First-principles data

## OH-terminated α-cristobalite SiO2(101) with 4.9 single Si-OH groups per nm², band of the O-H stretch of weakly hydrogen-bonded OH bonded to Hf and Si (one mode per cell) at the reacting site after the step O-HfI3* + NH3 → O-HfI2(NH2)* + HI (earlier: HfI4 binds at O-H and loses I as HI), 1.6 nm² cell
r2SCAN+rVV10 results
remark: such values missed their lab check in r2SCAN+rVV10; the product may have lower forms
harmonic wavenumber: 3649 cm-1
harmonic wavenumber with D in place of H: 2656 cm-1